Formula; Space group; Functional; Result
ScMg₃Cu₈; R3m, #160; DFT (r2SCAN); "ε″ (interband, 3 eV) 9.0; ε″ (interband, 5 eV) 4.9"
La5RhAg4; P4/mmm; DFT (r2SCAN); "ε″ (interband, 3 eV) 9.4; ε″ (interband, 5 eV) 5.8"
U2AsON; P3m1; DFT (r2SCAN); "ε″ (interband, 0.5 eV) 31; ε″ (interband, 0.75 eV) 26; ε″ (interband, 1 eV) 13; ε″ (interband, 1.25 eV) 8.1; ε″ (interband, 1.5 eV) 6.6; ε″ (interband, 2 eV) 8.2"
MnFe2AuN; P4/mmm; DFT (r2SCAN); "ε″ (interband, 0.5 eV) 47; ε″ (interband, 0.75 eV) 24; ε″ (interband, 1 eV) 21; ε″ (interband, 1.25 eV) 23; ε″ (interband, 1.5 eV) 20; ε″ (interband, 2 eV) 18"
LaIrCuGe2; I-4m2; DFT (r2SCAN); "ε″ (interband, 3 eV) 10; ε″ (interband, 5 eV) 9.1"
Zr₆RuRh₅; Cmmm, #65; DFT (r2SCAN); "ε″ (interband, 0.5 eV) 65; ε″ (interband, 0.75 eV) 31; ε″ (interband, 1 eV) 22; ε″ (interband, 1.25 eV) 19; ε″ (interband, 1.5 eV) 14; ε″ (interband, 2 eV) 12"
La2ScZn3; P63/mmc; DFT (r2SCAN); "ε″ (interband, 0.5 eV) 88; ε″ (interband, 0.75 eV) 72; ε″ (interband, 1 eV) 53; ε″ (interband, 1.25 eV) 40; ε″ (interband, 1.5 eV) 29; ε″ (interband, 2 eV) 21"
Ti₂Ag₃; P4/nmm, #129; DFT (r2SCAN); "ε″ (interband, 3 eV) 12; ε″ (interband, 5 eV) 9.6"
HgCdSe₂; R3m, #160; r²SCAN+rVV10; "ε″ (interband, 3 eV) 6.6; ε″ (interband, 5 eV) 3.8"
La₃Mg₂Pd₃; P6₃/mcm, #193; DFT (r2SCAN); "ε″ (interband, 0.5 eV) 91; ε″ (interband, 0.75 eV) 61; ε″ (interband, 1 eV) 37; ε″ (interband, 1.25 eV) 27; ε″ (interband, 1.5 eV) 20; ε″ (interband, 2 eV) 15"
CaNi₂Ga₂; P4/nmm, #129; DFT (r2SCAN); "ε″ (interband, 0.5 eV) 115; ε″ (interband, 0.75 eV) 58; ε″ (interband, 1 eV) 32; ε″ (interband, 1.25 eV) 23; ε″ (interband, 1.5 eV) 17; ε″ (interband, 2 eV) 14"
Mg2ZnIn8; P4/mmm; DFT (r2SCAN); "ε″ (interband, 3 eV) 4.9; ε″ (interband, 5 eV) 1.1"